First-principles data

## W2Mo2Se7Te in Pm, #6, neutral Se vacancy (site 7 of 7), supercell size: 24 atoms
DFT-LDA results
calculated gap between filled and empty levels: 0.134 eV

## BiSb3Se3Te3 in Cm, #8, neutral Sb on the Se site (next to 3 Sb), supercell size: 30 atoms
PBEsol+D3(BJ) results
calculated gap between filled and empty levels: 0.000 eV

## BST 50/50 in Pm, #6, Fe on the Ti site, site fraction 1/8
HSE06 hybrid DFT results
calculated gap between filled and empty levels: 2.402 eV
net spin moment of the cell: 2 μB
largest spin moment on one atom: 1.763 μB

## InGaAsSb in Pmm2, Pb substituting for Ga, 1 in 8
PBE+D3 results
calculated gap between filled and empty levels: 0.000 eV

## BaTiO3 in Amm2, Ni substituting for Ti, under +1% of biaxial strain in the (001) plane, 25% Ni
HSE06 hybrid DFT results
calculated gap between filled and empty levels: 1.408 eV

## Ga2AlN3 in P3m1, #156, neutral Al vacancy, supercell size: 24 atoms
DFT (PBE) results
calculated gap between filled and empty levels: 0.256 eV

## SrSnS3 in Pnma, #62, neutral Sn on the S site (next to 1 Sn), supercell size: 40 atoms
DFT (PBEsol) results
calculated gap between filled and empty levels: 0.000 eV

## ordered GeS0.5Te0.5 in Cm, #8, P on the S site, biaxial ε∥ = -2% in (100) (parent hex. {0001}), 1/9 substitution
DFT (PBEsol) results
calculated gap between filled and empty levels: 0.000 eV

## Ge2Si in P-1, #2, Sn on the Ge site (site 3 of 4), site fraction 1/16
optB88-vdW results
calculated gap between filled and empty levels: 0.164 eV

## ordered WS0.5Se1.5 in P3m1, #156, Cl on the Se site (site 1 of 3), site fraction 1/12
GFN1-xTB (tight binding) results
calculated gap between filled and empty levels: 0.000 eV

## In5BN4P2 in P3m1, #156, Si on the In site (site 1 of 5), site fraction 1/15
DFT (PBEsol) results
calculated gap between filled and empty levels: 0.000 eV

## In3PAsSb in Imm2, #44, Sn on the Sb site, site fraction 1/5
DFT (PBEsol) results
calculated gap between filled and empty levels: 0.000 eV

## ordered In0.5Ga0.5Sb in P3m1, #156, Si on the Sb site (next to 3 Ga and 1 In), site fraction 1/18
r2SCAN meta-GGA results
calculated gap between filled and empty levels: 0.000 eV

## Sn2S3Te in Ima2
r2SCAN+D3(BJ) results
calculated gap between filled and empty levels: 0.111 eV

## In2GaSb3 in Pm, #6
LAK results
calculated gap between filled and empty levels: 0.149 eV

## YSc2N3 in C2/m, #12
WC results
calculated gap between filled and empty levels: 0.026 eV

## InAl5N6 in P3m1, Si substituting for N (site 4 of 6), 1 in 24
DFT (PBEsol) results
calculated gap between filled and empty levels: 0.000 eV

## Ga4Se3S in P3m1, neutral H interstitial, under +2% of biaxial strain in the (0001) plane, 32-atom cell
RPBE+D3 results
calculated gap between filled and empty levels: 0.000 eV

## SnSi2Ge3 in I-4m2, #119, neutral Ge on the Si site, supercell size: 30 atoms
DFT (PBEsol) results
calculated gap between filled and empty levels: 0.147 eV

## InGaSeTe in R3m, #160, Br on the Se site, 14.3% Br-doped
PBE+D3(BJ) results
calculated gap between filled and empty levels: 0.000 eV

## BaAgBi in P63/mmc, neutral H interstitial, 24-atom cell
DFT (PBE) results
calculated gap between filled and empty levels: 0.000 eV

## AlIn3P2AsSb in Pm, #6, Zn on the In site (next to 1 As, 1 P and 2 Sb), 16.7% Zn-doped
DFT (PBEsol) results
calculated gap between filled and empty levels: 0.000 eV

## WCr2Si6 in C222, neutral Cr-on-W antisite, 36-atom cell
LDA (VWN) results
calculated gap between filled and empty levels: 0.152 eV

## marcasite-type iron diselenide, Sb on the Se site, site fraction 1/16
DFT (PBE) results
remark: doubtful: the moment doesn't fit the electron count, so bands are partly filled on this k-mesh
calculated gap between filled and empty levels: 0.000 eV

## W3MoSSe7 in P3m1, #156, neutral W vacancy (site 3 of 3), supercell size: 36 atoms
PBE+D3(BJ) results
calculated gap between filled and empty levels: 0.000 eV

## barium disulfide in C2/c, #15, As on the S site, 25% As-doped
DFT-LDA results
calculated gap between filled and empty levels: 0.000 eV

## GaAlO3 in P21, N substituting for O (next to 1 Al and 2 Ga), 5.56% N
HSE06@PBE results
calculated gap between filled and empty levels: 2.981 eV
net spin moment of the cell: 1 μB
largest spin moment on one atom: 0.288 μB

## GST225 in Cm, #8, Bi on the Ge site (site 2 of 2), site fraction 1/8
rev-vdW-DF2 results
calculated gap between filled and empty levels: 0.000 eV

## MnCr2S4 in I41/amd, neutral Cr-on-Mn antisite, 28-atom cell
HSE06 hybrid DFT results
remark: doubtful: the step to a band edge, which was taken from another method's bands, may not hold here
calculated gap between filled and empty levels: 0.000 eV

## indium(II) telluride in I4/mcm, #140, Se on the Te site, +1% equibiaxial strain parallel to (001), Se doping level 25%
DFT (PBEsol) results
calculated gap between filled and empty levels: 0.000 eV

## ordered Ge2.5Si0.5N4 in I-4, #82, C on the N site (next to 3 Ge), site fraction 1/16
HSE06@PBE results
calculated gap between filled and empty levels: 2.277 eV
net spin moment of the cell: 1 μB
largest spin moment on one atom: 0.237 μB

## cubic trisodium bismuthide, Te on the Bi site, site fraction 1/8
PBE+D3(BJ) results
calculated gap between filled and empty levels: 0.000 eV